Simulation summary

Crystal; Space group; Case; Method; Remark; Isotropic ⁴⁵Sc hyperfine coupling constant A_iso [MHz]; Axial ⁴⁵Sc HFC parameter b (A_∥ = A_iso + 2b) [MHz]
monoclinic HfO2; P21/c; Nb on Hf's site next to Sc on Hf's site, charge +1, spin 1/2, about C1 symmetry, nucleus: Sc with 7 O at 2.12 to 2.28 Å, part of the defect, 2.19 Å from the atom with the most spin; PBEsol on HSE06 geometries; transition-metal guests' couplings missed their lab check; -8.20; 0.26